Computed values

formula, symmetry, case, functional, remark, result
FeIr2Rh, I-4m2, at 6 GPa, LAK, -, mean density of states in a window of roughly ±0.2 eV centred on E_F 0.641 states/eV per atom; mean carrier speed at the Fermi energy 4.127 10⁵ m/s; spin polarization near the Fermi level 2.74 %; maximum site-projected spin moment 3.315 Bohr magnetons
trigonal SnPbSi, P-3m1, -, DFT-HSE06, -, mean density of states in a window of roughly ±0.2 eV centred on E_F 0.119 states/eV per atom; shear modulus (VRH average) 22.57 GPa; Hill-averaged Young's modulus 57.91 GPa; second-order elastic constant C11 70.86 GPa; second-order elastic constant C12 30.19 GPa; second-order elastic constant C13 26.34 GPa
orthorhombic NiGe (nickel monogermanide), Pmmn, -, DFT (LDA), -, mean density of states in a window of roughly ±0.2 eV centred on E_F 0.320 states/eV per atom; mean carrier speed at the Fermi energy 5.020 10⁵ m/s
Ni3Sn, P63/mmc, -2.4% uniaxial strain along [1-100], r2SCAN+SOC, -, mean density of states in a window of roughly ±0.2 eV centred on E_F 0.573 states/eV per atom; E_strained − E_unstrained 5.364 meV per atom; uniaxial stress (tension positive) -5.574 GPa
monoclinic Na₂Cu₂HfTe₄, C2/m, -, DFT (LDA), -, mean density of states in a window of roughly ±0.2 eV centred on E_F 0.116 states/eV per atom
orthorhombic V₅Ge, Cmmm, lattice parameters set to Nb₅Ge values, LDA (VWN), -, mean density of states in a window of roughly ±0.2 eV centred on E_F 1.355 states/eV per atom
Mg2ScAu, F-43m, -, AM05+SOC, -, mean density of states in a window of roughly ±0.2 eV centred on E_F 0.499 states/eV per atom; mean carrier speed at the Fermi energy 3.444 10⁵ m/s
cubic CoGaGe, F-43m, -, OFR2, -, mean density of states in a window of roughly ±0.2 eV centred on E_F 0.645 states/eV per atom; mean carrier speed at the Fermi energy 5.887 10⁵ m/s
trigonal Co₂Ga₂Ge, P-3m1, -, DFT (LDA), -, mean density of states in a window of roughly ±0.2 eV centred on E_F 0.622 states/eV per atom
tetragonal Cu₃AsTe₄, I-42m, uniaxial strain ε = -2% along [100], DFT-r2SCAN, -, mean density of states in a window of roughly ±0.2 eV centred on E_F 0.327 states/eV per atom; E_strained − E_unstrained 1.429 meV per atom; uniaxial stress (tension positive) -0.841 GPa
Fe4HfSi3, P4/mmm, -2% biaxial strain in the (001) plane, DFT-r2SCAN, "doubtful: the average over energy may be far from the value at the Fermi level itself, and can even change the other way", mean density of states in a window of roughly ±0.2 eV centred on E_F 0.282 states/eV per atom
orthorhombic NbNi₂, Immm, -, LDA+SOC, -, mean density of states in a window of roughly ±0.2 eV centred on E_F 0.736 states/eV per atom; mean carrier speed at the Fermi energy 3.586 10⁵ m/s
tetragonal MgRh₂AgB, P4/mmm, -, TM, -, mean density of states in a window of roughly ±0.2 eV centred on E_F 0.170 states/eV per atom
hexagonal LaPtP, P-6m2, -, TPSS, -, mean density of states in a window of roughly ±0.2 eV centred on E_F 0.404 states/eV per atom; mean carrier speed at the Fermi energy 3.412 10⁵ m/s
D019 Ni₃In, -, uniaxial strain ε = -1.6% along [1-100], HISS, doubtful: the cell isn't fully relaxed, mean density of states in a window of roughly ±0.2 eV centred on E_F 0.249 states/eV per atom; spin polarization near the Fermi level -6.20 %; maximum site-projected spin moment 1.001 Bohr magnetons; E_strained − E_unstrained -2.987 meV per atom; uniaxial stress (tension positive) 2.676 GPa
cubic Ti₃Ge, Pm-3n, -, mBEEF, -, mean density of states in a window of roughly ±0.2 eV centred on E_F 1.423 states/eV per atom